## IrAsTe [Pca21]
r2SCAN results
orientationally averaged effective hole mass (harmonic average): 0.345 m_e

## ZrCoGe2 [P4/nmm]
HSE06 results
remark: without LO-TO splitting
maximum zone-center phonon frequency (no LO-TO splitting): 325 cm⁻¹